Simulation summary

Formula & Space group & System & Method & Remark & Pd nearest-neighbour distance at the dislocation core (q = 0) [Å] & Löwdin charge on Pd at the dislocation core in charge state 0 [e] & Separation between the most favourable binding site and the centre of the dislocation core in charge state 0 [Å] & Voronoi excess volume, before segregation, of its most favourable core site at charge 0 [%] \\
\hline
cubic Si (silicon) & Fd-3m & Pd on an interstitial site at the 90° Lomer dislocation, Burgers vector 1/2⟨110⟩, line along ⟨110⟩, glide plane (001), core structure: 5/7 ring, one defect per 15.4 Å of line & r2SCAN & the crystal between the cell's cores is strongly sheared & 2.38 & 0.35 & 2.5 & 12.8 \\